Simulation summary

## BeCdSn$_4$Zn$_2$Te$_8$ (P$\bar{1}$, no. 2)
r2SCAN meta-GGA results
remark: doubtful: it includes the strain energy of another functional's geometry
energy of mixing from CdSn2ZnTe4 and BeSn2ZnTe4 in the C2/m structure: 6.788 meV/atom